Computed values

C1 N2 Si1 (space group Pmn2_1, #31) (+3% biaxial strain in the (001) plane) was studied in DFT-HSE06, where its theoretical band gap equals 2.91 eV.
Within rSCAN, Al2 Cu2 S2 Se1 Te1 (space group P1, #1) is found to have a theoretical band gap of 1.57 eV.
Ag5 La1 (space group P6/mmm, #191) was studied in r2SCAN+D3(BJ), where its theoretical band gap equals 0.00 eV.
Cu1 S3 Sr2 (space group Immm, #71) was studied in DFT-HSE06, where its theoretical band gap equals 0.00 eV.
Within DFT-HSE06, Ag2PbO2 (silver plumbite) (space group C2/c, #15) (-1.2% biaxial strain in the (010) plane) is found to have a theoretical band gap of 2.23 eV.
F1 Ir1 S1 (space group P3m1, #156) (at 6 GPa) was studied in PBEsol+D3(BJ)-ATM+SOC, where its theoretical band gap equals 0.52 eV.
Within DFT (LDA), CoSbS (cobalt antimony sulfide) (space group Pmn2_1, #31) (on the lattice of CoAsS) is found to have a theoretical band gap of 0.00 eV. Experimentally, unstrained CoSbS (pararammelsbergite type, Pbca) has a band gap of 0.5 eV (thermal gap, from data above 600 K, resistivity vs temperature).
Within rSCAN, Mg3BN3 (space group P4/mmm) (-1.2% uniaxial strain along [110]) is found to have a theoretical band gap of 0.70 eV.